Calculated properties

compound	space group	case	method	calculated widest gap in the density of states around E_F [eV]	calculated energy gap between occupied and unoccupied states [eV]
CsRb2MgBr5	Immm	-	DFT-HSE06	4.979	4.979
HgCdSSe	Cm	neutral cadmium antisite on the mercury site (next to 3 S and 1 Se), 32 atoms/cell	DFT-HSE06	0.871	0.871